DFT results

With r2SCAN, we obtain for the Σ35 (513)[11-2] symmetric tilt grain boundary in fcc Cu (pulled along its normal at 0 K with the lateral lattice held, 40-site bicrystal 4.4 Å across at its narrowest with boundaries 12 Å apart, 450 eV cutoff, strain counted from the clean bicrystal's length, tension positive) a normal stress (at 18% strain) of 17.8 GPa, a normal stress (at 21% strain) of 18.7 GPa and a normal stress (at 21.75% strain) of 14.2 GPa.